First-principles data

Task: estimate the r2SCAN+rVV10 result for rhombohedral Bi3AsTe6 [No. 160].
Answer: energy above hull 21 meV/atom, cohesive energy 2.75 eV/atom, density 7.33 g/cm³ and formation energy with spin-orbit coupling -0.123 eV/atom